## hexagonal boron nitride, antisite nitrogen on the boron sublattice paired with a vacancy on the boron sublattice, at the measured lattice, charge +1, spin 1, about C2v symmetry
DD-PBE0 on HSE06 geometries results
total net spin on boron atoms: 0.27 electrons
total net spin on nitrogen atoms: 1.73 electrons